[HSE06] monoclinic hafnium dioxide, Ba incorporated on the Hf sublattice neighboring C incorporated on the O sublattice, charge +1, spin 1/2, on the O site with 3 Hf at a mean 2.08 Å, about C1 symmetry, nucleus: Hf with 7 O at 2.01 to 2.25 Å, 3.15 Å from the atom with the most spin (remark: this charge is never the stable one): net spin on the atom (in its Voronoi cell) = 0.014 electrons, net s spin on the atom (in its PAW sphere) = 0.001 electrons, net p spin on the atom (in its PAW sphere) = 0.001 electrons, net d spin on the atom (in its PAW sphere) = 0.012 electrons
[r2SCAN on HSE06 geometries] 4H-SiC in P63mc, B on Si's site next to Mg on Si's site, 4H polytype, charge -1, spin 1, on the quasi-cubic site of Si and the quasi-cubic site of Si, about C1 symmetry, nucleus: Si with 4 C at 1.88 to 1.90 Å, 1.88 Å from the atom with the most spin (remark: the ground state is unsure): net spin on the atom (in its Voronoi cell) = 0.004 electrons